{"formula": "Zr2NbC2", "sg": "Immm", "xc": "r2SCAN+rVV10", "remark": "doubtful: it includes the strain energy of another functional's geometry", "formation energy per atom [eV/atom]": -0.79}
{"formula": "U3Os2NiAl3", "sg": "P-62m", "xc": "MACE-MPA-0 (machine-learned potential)", "formation energy per atom [eV/atom]": -0.34}
{"formula": "Cs2PbHgCl6", "sg": "Fm-3m", "xc": "GGA-PBEsol", "formation energy per atom [eV/atom]": -1.42}
{"formula": "V2MgO4", "sg": "Cmcm", "xc": "r²SCAN", "remark": "not the ground state; doubtful", "formation energy per atom [eV/atom]": -2.66}
{"formula": "AgTa2", "sg": "Fmmm", "xc": "r²SCAN", "formation energy per atom [eV/atom]": 0.15}
{"formula": "TaW4ZrN6", "sg": "P-6m2", "xc": "MACE-MPA-0 (machine-learned potential)", "formation energy per atom [eV/atom]": -0.56}
{"formula": "pyrochlore Os2Bi2O7", "xc": "r²SCAN", "formation energy per atom [eV/atom]": -1.14}
{"formula": "SnSb3", "sg": "R-3m", "xc": "r²SCAN", "formation energy per atom [eV/atom]": 0.01}
{"formula": "TiRuBi2O6", "sg": "R-3m", "xc": "r²SCAN", "formation energy per atom [eV/atom]": -1.64}
{"formula": "Nb2SeS", "sg": "Fmm2", "xc": "SevenNet-l3i5 (machine-learned potential)", "formation energy per atom [eV/atom]": -0.70}
{"formula": "Ti2CoSe4", "sg": "C2/m", "xc": "BEEF-vdW", "remark": "doubtful", "formation energy per atom [eV/atom]": -0.87}
{"formula": "Hg2Au2La", "sg": "I4/mmm", "xc": "HSE", "formation energy per atom [eV/atom]": -0.51}
{"formula": "AgCu2Ti3S8", "sg": "R-3m", "xc": "GGA-PBEsol", "formation energy per atom [eV/atom]": -0.94}
{"formula": "Hg3Se2Te", "sg": "P31m", "xc": "N12", "formation energy per atom [eV/atom]": -0.16}
{"formula": "ZnAuCa", "sg": "Pnma", "xc": "r²SCAN", "formation energy per atom [eV/atom]": -0.66}
{"formula": "Ag3W", "sg": "Pm-3m", "xc": "r2SCAN+rVV10", "remark": "doubtful: it includes the strain energy of another functional's geometry", "formation energy per atom [eV/atom]": 1.08}
{"formula": "Ti2NiTe4", "sg": "C2/m", "xc": "PET-OMat-S (machine-learned potential)", "formation energy per atom [eV/atom]": -0.58}
{"formula": "hexagonal dilithium peroxide", "case": "relaxed from P63/mmc", "xc": "PBEsol+D3(BJ)", "remark": "doubtful: it includes the strain energy of another functional's geometry", "formation energy per atom [eV/atom]": -1.50, "lab value": "formation enthalpy = -636 kJ/mol for Li2O2, or -1.65 eV/atom (hexagonal)"}
{"formula": "Sn2Mg4S3Se3", "sg": "Cm", "xc": "GGA-PBEsol", "formation energy per atom [eV/atom]": -1.00}
{"formula": "FeHfSb", "sg": "P6_3mc", "xc": "HSE", "remark": "doubtful: it includes the strain energy of another functional's geometry", "formation energy per atom [eV/atom]": -0.25}
{"formula": "SrNbF6", "sg": "Fm-3m", "xc": "DFT-LDA", "formation energy per atom [eV/atom]": -3.52}
{"formula": "Ti3Ru4Zn", "sg": "R-3m", "xc": "HSE", "formation energy per atom [eV/atom]": -0.79}
{"formula": "LuHOSe", "sg": "P2_1/m", "xc": "r²SCAN", "formation energy per atom [eV/atom]": -2.13}
{"formula": "SnLi2GeS4", "sg": "Cm", "xc": "SCAN+rVV10", "remark": "doubtful: it includes the strain energy of another functional's geometry", "formation energy per atom [eV/atom]": -0.92}
{"formula": "VBr2Cl", "sg": "Ama2", "xc": "HSE", "remark": "doubtful: it includes the strain energy of another functional's geometry", "formation energy per atom [eV/atom]": -1.43}
{"formula": "ScInSe2", "sg": "P4/mmm", "xc": "PET-OMat-S (machine-learned potential)", "formation energy per atom [eV/atom]": -0.93}
{"formula": "Nb4Ni3PtSi8", "sg": "I-42m", "xc": "GGA-PBEsol", "formation energy per atom [eV/atom]": -0.64}
{"formula": "Li2IrMg", "sg": "I4/mmm", "xc": "LAK", "remark": "doubtful: it includes the strain energy of another functional's geometry", "formation energy per atom [eV/atom]": -0.15}
{"formula": "AlIn3P2Sb2", "sg": "Cm", "xc": "GGA-PBEsol", "formation energy per atom [eV/atom]": -0.13}
{"formula": "ZnSnPb2S4", "sg": "Pm", "xc": "WC", "remark": "doubtful: it includes the strain energy of another functional's geometry", "formation energy per atom [eV/atom]": -0.46}
{"formula": "SnWS2Se2", "sg": "P3m1", "xc": "r2SCAN+rVV10", "formation energy per atom [eV/atom]": -0.40}
{"formula": "FeMoTi", "sg": "Imma", "xc": "SevenNet-0 (machine-learned potential)", "formation energy per atom [eV/atom]": -0.20}